{"formula": "cubic cesium calcium chloride", "xc": "DFT (PBE)", "mean electronic relative permittivity": 2.701, "long-wavelength refractive index (mean over directions)": 1.643, "birefringence (extraordinary less ordinary index)": 0.000, "lab value": "refractive index 1.603 (at 589 nm)"}
{"formula": "KCl (potassium chloride)", "sg": "No. 221", "xc": "DFT-LDA", "mean electronic relative permittivity": 2.829, "long-wavelength refractive index (mean over directions)": 1.682, "birefringence (extraordinary less ordinary index)": 0.000, "lab value": "KCl (Fm-3m): electronic permittivity 2.1 (table mostly at 300 K), refractive index 1.49 (at 1064 nm)"}
{"formula": "BaCa2As2", "sg": "Cmc21", "xc": "DFT (PBEsol)", "remark": "doubtful", "mean electronic relative permittivity": 9.419}
{"formula": "GaHgO4Sc", "sg": "No. 160", "xc": "DFT-LDA", "remark": "doubtful", "mean electronic relative permittivity": 5.816, "long-wavelength refractive index (mean over directions)": 2.412}